Computed values

Compound	Symmetry	Case	Theory	Remark	Electron band mass [m₀]
C₂₀H₁₀N₄O₂	P1̄	at 4 GPa	r2SCAN+rVV10	-	1.24
Sn₃SSe₅	Cm	-	rev-vdW-DF2	doubtful	0.28